At the hybrid DFT (HSE06) level, a Pb atom occupying a Si lattice site (Pb_Si) in low quartz (SiO2) (charge -1, spin 1/2, about C1 symmetry, nucleus: Pb with 4 O at 2.10 to 2.18 Å, part of the defect and with the most spin) (remark: the isotropic part lacks core polarization) shows a principal ²⁰⁷Pb hyperfine coupling constant of smallest magnitude of 32816 MHz, a ²⁰⁷Pb hyperfine principal component of intermediate absolute value of 32906 MHz and a principal ²⁰⁷Pb hyperfine coupling constant of largest magnitude of 33073 MHz.